Computed values

| formula | symmetry | system | theory | remark | magnetic moment [Bohr magnetons per atom] | experimental value |
|---|---|---|---|---|---|---|
| Fe2TeS6 | P42/mnm, No. 136 | at 15 gigapascals | HSEsol | - | 0.3 | - |
| Co2O | Pnnm, No. 58 | - | DFT (PBEsol) | - | 1.3 | - |
| ZrVS3Se | Pm, No. 6 | under uniaxial strain of +1.5% in the [010] direction, other dimensions fixed | HSE06 hybrid DFT | - | 0.2 | - |
| Mg4MnCd3S4Te4 | Cm | +1.5% uniaxial strain along [010] | HSE06 hybrid DFT | - | 0.3 | - |
| Cs4IrS4 | C2/m | - | revPBE0 | not the ground state | 0.3 | - |
| FePt2Pd6 | C2/m | - | PBEsol+SOC | - | 0.5 | - |
| FrCrF6 | R-3m, No. 166 | moments aligned ferromagnetically | vdW-DF2 | - | 0.1 | - |
| WMoCo6 | P-6m2, No. 187 | - | r2SCAN meta-GGA | - | 0.5 | - |
| CoAu2AgIn2 | R3m, No. 160 | - | DFT (PBEsol) | doubtful: it relaxed to a cell whose proportions differ from the given one's by over 8% | 0.3 | - |
| SnVMoS6 | P3m1, No. 156 | - | DFT-LDA | - | 0.1 | - |
| Co3GaAl2In | C2/m | -4.5% biaxial strain in the (001) plane | r2SCAN meta-GGA | - | 0.2 | - |
| FePd3Ni4 | I4/mmm, No. 139 | - | v2-sregTM | - | 0.8 | - |
| Nb2MnTe4 | C2/m, No. 12 | parallel spin alignment | WC | - | 0.6 | - |
| CmS2 | P21/m, No. 11 | under uniaxial strain of +1.6% in the [001] direction, other dimensions fixed | DFT (PBEsol) | - | 0.0 | - |
| TiFe2In | P4/mmm, No. 123 | - | r2SCAN meta-GGA | doubtful: it relaxed to a cell whose proportions differ from the given one's by over 8% | 0.9 | - |
| Ba6Ni5O15 | R32 | +2% biaxial strain in the (10-10) plane, other dimensions held | HSE06 hybrid DFT | - | 0.1 | - |
| 2H delafossite CuCrO2 | - | parallel spin alignment | DD-PBE0 | - | 0.8 | - |
| C14H16Cu2N8S4 | P-1 | at 1 GPa | MN15 | - | 0.0 | - |
| RbPrSe2 | R-3m | - | LDA (VWN) | - | 0.5 | - |
| CoPd | P4/nmm, No. 129 | - | r2SCAN meta-GGA | - | 1.1 | CoPd (phase not stated): saturation moment per atom 1.16 μB |
| Pr2CuN3 | Immm | - | HSE06 hybrid DFT | - | 0.6 | - |
| MnCo2Pt8 | C2/m, No. 12 | (100) in-plane biaxial strain of -2% | DFT (PBEsol) | - | 0.8 | - |
| PuPt2 | Fd-3m, No. 227 | - | v2-sregTM | - | 1.7 | - |
| Cs2CuNiCl6 | P-3m1 | on the lattice of Rb2CuNiCl6 | HSE12s | - | 0.3 | - |